{"formula": "hydroxylated m-ZrO₂(1̄11) with 4.5 bridging OH/nm²", "case": "reaction O-[C5H13O2Si]* + MoO2Cl2 → O-MoOCl2(O[C5H13O2Si])* at a full inhibitor layer of trimethoxy(propyl)silane (bound by Si(nPr)(OMe)3 + H* → SiC5H13O2* + CH4O; 2.3 per nm²), at a gas pressure of 10 Pa, in a 1.33 nm² simulation cell", "xc": "transition-state theory on HSE06-D3(BJ)//r2SCAN+rVV10", "remark": "not checked against measurements; from a constrained structure, not a true saddle; other bonds change too; the product can fall back, so it assumes a further step that takes 1 s; the true top may be higher; with estimated vibrations", "log10 of the net rate per site in s⁻¹, ignoring competing reactions (250 °C)": -10.1, "log10 of the net rate per site in s⁻¹, ignoring competing reactions (400 °C)": -11.1, "log10 of the net rate per site in s⁻¹, ignoring competing reactions (550 °C)": -11.8}
{"formula": "clean Mo(110)", "case": "reaction Et2S2 → C2H5S* + C2H5S* (Et2S2 = diethyl disulfide), at a gas pressure of 10 Pa, in a 1.12 nm² simulation cell", "xc": "transition-state theory on rev-vdW-DF2//r2SCAN+rVV10", "remark": "this method missed its lab check on sticking probabilities; an upper limit; no saddle was found", "log10 of the net rate per site in s⁻¹, ignoring competing reactions (150 °C)": 4.4, "log10 of the net rate per site in s⁻¹, ignoring competing reactions (250 °C)": 4.3, "log10 of the net rate per site in s⁻¹, ignoring competing reactions (350 °C)": 4.3, "log10 of the net rate per site in s⁻¹, ignoring competing reactions (450 °C)": 4.2}
{"formula": "clean Ru(0001)", "case": "reaction [C4H9S]* + AlMe2(OiPr) → Me* + [C4H9S]AlMe(OiPr) (AlMe2(OiPr) = isopropoxodimethylaluminium) at a full inhibitor layer of butanethiol (bound by BuSH → C4H9S* + ½ H2; 5.7 per nm²), at a gas pressure of 10 Pa, in a 1.57 nm² simulation cell", "xc": "transition-state theory on rev-vdW-DF2//r2SCAN+rVV10", "remark": "not checked against measurements; from a constrained structure, not a true saddle; with estimated vibrations", "log10 of the net rate per site in s⁻¹, ignoring competing reactions (150 °C)": -27.3, "log10 of the net rate per site in s⁻¹, ignoring competing reactions (250 °C)": -22.6, "log10 of the net rate per site in s⁻¹, ignoring competing reactions (350 °C)": -19.3}
{"formula": "amorphous Al₂O₃ with 7.2 OH/nm²", "case": "reaction ethanedithiol → C2H5S2* + H* (by S-H scission; ethanedithiol = 1,2-ethanedithiol), at a gas pressure of 10 Pa, in a 1.11 nm² simulation cell", "xc": "transition-state theory on r2SCAN+rVV10", "remark": "this method missed its lab check on sticking probabilities; one patch of a glass that a learned potential made; the product can fall back, so it assumes a further step that takes 1 s; the slab has a lower form; with estimated vibrations", "log10 of the net rate per site in s⁻¹, ignoring competing reactions (150 °C)": -6.4, "log10 of the net rate per site in s⁻¹, ignoring competing reactions (250 °C)": -8.1, "log10 of the net rate per site in s⁻¹, ignoring competing reactions (350 °C)": -9.3, "log10 of the net rate per site in s⁻¹, ignoring competing reactions (450 °C)": -10.2}
{"formula": "native oxide of molybdenum, modeled as amorphous MoO₃ with 4.1 OH per nm²", "case": "reaction O-H* + Hf(NMe2)4 → O-Hf(NMe2)3* + HNMe2 (Hf(NMe2)4 = tetrakis(dimethylamido)hafnium) at a full inhibitor layer of aniline (bound by aniline + OH* → C6H6N* + H2O; 2.7 per nm²), less one molecule per cell,, at a gas pressure of 10 Pa, in a 1.46 nm² simulation cell", "xc": "transition-state theory on r2SCAN+rVV10", "remark": "not checked against measurements; from a constrained structure, not a true saddle; one patch of a glass that a learned potential made; the true top may be higher; with estimated vibrations", "log10 of the net rate per site in s⁻¹, ignoring competing reactions (150 °C)": 4.1, "log10 of the net rate per site in s⁻¹, ignoring competing reactions (250 °C)": 4.1, "log10 of the net rate per site in s⁻¹, ignoring competing reactions (350 °C)": 4.0}
{"formula": "wz-CoO(0001) with 5.7 bridging OH nm⁻², as a model of the native oxide on cobalt", "case": "reaction Ru(tmm)(CO)3 → Ru(tmm)(CO)2* + CO (Ru(tmm)(CO)3 = tricarbonyl(trimethylenemethane)ruthenium) at a full inhibitor layer of acetic acid (bound by AcOH + OH* → C2H3O2* + H2O; 5.7 per nm²), less one molecule per cell,, at a gas pressure of 10 Pa, in a 1.40 nm² simulation cell", "xc": "transition-state theory on rev-vdW-DF2//r2SCAN+rVV10", "remark": "not checked against measurements; this method nearly closes the oxide's gap; with estimated vibrations", "log10 of the net rate per site in s⁻¹, ignoring competing reactions (150 °C)": -21.1, "log10 of the net rate per site in s⁻¹, ignoring competing reactions (250 °C)": -17.2, "log10 of the net rate per site in s⁻¹, ignoring competing reactions (350 °C)": -14.5}
{"formula": "Si(100)-(2×1):H with one H per dimer atom", "case": "reaction Si-H* + TiBr4 → Si-TiBr3* + HBr, at a gas pressure of 10 Pa, in a 1.18 nm² simulation cell", "xc": "transition-state theory on r2SCAN+rVV10", "remark": "this method missed its lab check on sticking probabilities; with estimated vibrations", "log10 of the net rate per site in s⁻¹, ignoring competing reactions (150 °C)": -16.0, "log10 of the net rate per site in s⁻¹, ignoring competing reactions (250 °C)": -13.1, "log10 of the net rate per site in s⁻¹, ignoring competing reactions (350 °C)": -11.1, "log10 of the net rate per site in s⁻¹, ignoring competing reactions (450 °C)": -9.6}
{"formula": "clean Cu(111)", "case": "reaction Si2Cl6 → Si2Cl5* + Cl* at a full inhibitor layer of butanethiol (bound by BuSH → C4H9S* + ½ H2; 6.1 per nm²), at a gas pressure of 10 Pa, in a 1.48 nm² simulation cell", "xc": "transition-state theory on r2SCAN+rVV10", "remark": "not checked against measurements; a surface atom is drawn up, over an unknown barrier; from a constrained structure, not a true saddle; its electronic state is in doubt; the final products' energy is unknown; with estimated vibrations", "log10 of the net rate per site in s⁻¹, ignoring competing reactions (250 °C)": -49.0, "log10 of the net rate per site in s⁻¹, ignoring competing reactions (400 °C)": -38.1, "log10 of the net rate per site in s⁻¹, ignoring competing reactions (550 °C)": -31.2}
{"formula": "clean W(110)", "case": "reaction [C6H17NSi2]H* + Hf(NMe2)4 → [C6H17NSi2]Hf(NMe2)3* + HNMe2 (Hf(NMe2)4 = tetrakis(dimethylamido)hafnium) at a full inhibitor layer of hexamethyldisilazane (bound by SiMe3(NHSiMe3) → Si2C6H18N* + ½ H2; 2.0 per nm²), at a gas pressure of 10 Pa, in a 1.48 nm² simulation cell", "xc": "transition-state theory on rev-vdW-DF2//r2SCAN+rVV10", "remark": "not checked against measurements; with estimated vibrations", "log10 of the net rate per site in s⁻¹, ignoring competing reactions (150 °C)": -9.1, "log10 of the net rate per site in s⁻¹, ignoring competing reactions (250 °C)": -8.7, "log10 of the net rate per site in s⁻¹, ignoring competing reactions (350 °C)": -8.3}
{"formula": "bare (010) surface plane of NiSi (Pnma indexing, shortest cell edge along b)", "case": "reaction Ru(tmm)(CO)3 → Ru(tmm)(CO)2* + CO* (with further changes of bonds; Ru(tmm)(CO)3 = tricarbonyl(trimethylenemethane)ruthenium), at a gas pressure of 10 Pa, in a 1.13 nm² simulation cell", "xc": "transition-state theory on r2SCAN+rVV10", "remark": "this method missed its lab check on sticking probabilities; a lower, reacted state exists; other bonds change too; the adsorbed molecule has a nearly broken bond; the product can fall back, so it assumes a further step that takes 1 s; the slab has a lower form", "log10 of the net rate per site in s⁻¹, ignoring competing reactions (150 °C)": 3.5, "log10 of the net rate per site in s⁻¹, ignoring competing reactions (250 °C)": 2.9, "log10 of the net rate per site in s⁻¹, ignoring competing reactions (350 °C)": 2.2, "log10 of the net rate per site in s⁻¹, ignoring competing reactions (450 °C)": 0.3}
{"formula": "a-Si₃N₄ slab terminated by NH₂ (4.3 nm⁻²) and NH (4.3 nm⁻²)", "case": "reaction MoOF4 → MoOF3* + F* at a full inhibitor layer of acetic acid (bound by AcOH + NH2* → C2H3O2* + NH3; 4.3 per nm²), less one molecule per cell,, at a gas pressure of 10 Pa, in a 1.16 nm² simulation cell", "xc": "transition-state theory on HSE06-D3(BJ)//r2SCAN+rVV10", "remark": "not checked against measurements; from a constrained structure, not a true saddle; its edge-sharing tetrahedra may be unusually reactive; one patch of a glass that a learned potential made; other bonds change too; the product can fall back, so it assumes a further step that takes 1 s; the slab has a lower form; the true top may be higher; with estimated vibrations", "log10 of the net rate per site in s⁻¹, ignoring competing reactions (250 °C)": 0.7, "log10 of the net rate per site in s⁻¹, ignoring competing reactions (400 °C)": -1.9, "log10 of the net rate per site in s⁻¹, ignoring competing reactions (550 °C)": -3.8}
{"formula": "clean Co(0001)", "case": "reaction MoO2Cl2 → MoO2Cl* + Cl* at a full inhibitor layer of acetic acid (bound by AcOH → C2H3O2* + ½ H2; 6.8 per nm²), less one molecule per cell,, at a gas pressure of 10 Pa, in a 1.47 nm² simulation cell", "xc": "transition-state theory on r2SCAN+rVV10", "remark": "not checked against measurements; the inhibitors move aside, over an unknown barrier; the product can fall back, so it assumes a further step that takes 1 s; with estimated vibrations", "log10 of the net rate per site in s⁻¹, ignoring competing reactions (250 °C)": 2.4, "log10 of the net rate per site in s⁻¹, ignoring competing reactions (400 °C)": 0.5, "log10 of the net rate per site in s⁻¹, ignoring competing reactions (550 °C)": -2.0}